- Al4AsSb3 (P-43m), C interstitial defect, atomically ordered alloy: r2SCAN+rVV10 nearest-neighbor C-Al distance (charge state +1) 1.95 Å, nearest-neighbor C-Al distance (charge state 0) 1.92 Å, nearest-neighbor C-Al distance (charge state -1) 1.97 Å, nearest-neighbor C-Al distance (charge state -2) 1.94 Å